Simulation summary

DD-PBE0 on HSE06 geometries gives C on Si's site next to a vacancy of Si in 3C-SiC (space group F-43m) (3C polytype, charge -1, spin 3/2, about Cs symmetry, nucleus: Si with 4 C at 1.83 to 1.94 Å, 3.51 Å from the atom with the most spin, mean of 2 alike) a site spin magnetisation (Voronoi-cell integration) of 0.008 electrons.

DD-PBE0 on HSE06 geometries predicts that the Sr–N complex (Sr_Hf–N_O) in monoclinic hafnium dioxide (charge +2, spin 1/2, on the O site with 3 Hf at a mean 2.08 Å, about C1 symmetry, nucleus: Hf with 7 O at 2.05 to 2.25 Å and 1 N at 2.91 Å, 2.91 Å from the atom with the most spin) has a site spin magnetisation (Voronoi-cell integration) of 0.006 electrons.

r²SCAN on HSE06 geometries predicts that substitutional Mn on the La site (Mn_La) in hexagonal lanthanum(III) oxide (charge +1, spin 3/2, about Cs symmetry, nucleus: Mn with 4 O at 1.76 to 1.83 Å, part of the defect and with the most spin) (remark: this charge is never the stable one) has a site spin magnetisation (Voronoi-cell integration) of 2.655 electrons.

PBEsol on HSE06 geometries gives the Hf–F complex (Hf_Zr–F_O) in monoclinic zirconium oxide (space group P2_1/c) (charge 0, spin 1/2, on the O site with 3 Zr at a mean 2.09 Å, about C1 symmetry, nucleus: Zr with 6 O at 2.12 to 2.26 Å and 1 F at 2.23 Å, with the most spin) a site spin magnetisation (Voronoi-cell integration) of 0.275 electrons.

DD-PBE0 on HSE06 geometries predicts that substitutional Cr on the Hf site (Cr_Hf) in hafnium zirconate (space group Pc) (polar orthorhombic phase, Hf and Zr in alternate (001) planes, charge +1, spin 1/2, about C1 symmetry, nucleus: Zr with 7 O at 2.03 to 2.30 Å, 3.33 Å from the atom with the most spin) (remark: may be spin-contaminated) has a site spin magnetisation (Voronoi-cell integration) of 0.005 electrons.

HSE06 hybrid DFT predicts that substitutional Mn on the Si site (Mn_Si) in zinc-blende SiGe (space group F-43m) (an ordered alloy, charge -1, spin 2, about Cs symmetry, nucleus: Ge with 3 Si at 2.37 to 2.39 Å and 1 Mn at 2.52 Å, 2.52 Å from the atom with the most spin) (remark: may be spin-contaminated) has a site spin magnetisation (Voronoi-cell integration) of -0.222 electrons, a Ns↑ − Ns↓ in the atom's PAW sphere of -0.021 electrons, a spin-up minus spin-down p occupation in the atom's PAW sphere of -0.149 electrons and a d-projected spin magnetization within the atom's PAW sphere of 0.008 electrons.

r²SCAN on HSE06 geometries predicts that the vacancy–Hf complex (V_N–Hf_Si) in β-trisilicon tetranitride (charge 0, spin 1/2, on the N site with 3 Si at a mean 1.73 Å, about Cs symmetry, nucleus: Si with 3 N at 1.72 to 1.79 Å, 2.66 Å from the atom with the most spin) has a site spin magnetisation (Voronoi-cell integration) of 0.199 electrons.

DD-PBE0 on HSE06 geometries predicts that the vacancy–N complex (V_Y–N_O) in cubic yttrium(III) oxide (space group Ia-3) (charge 0, spin 1, on the Y site with 6 O at a mean 2.28 Å, about C1 symmetry, nucleus: Y with 5 O at 2.18 to 2.31 Å and 1 N at 2.75 Å, 2.75 Å from the atom with the most spin) has a site spin magnetisation (Voronoi-cell integration) of 0.019 electrons.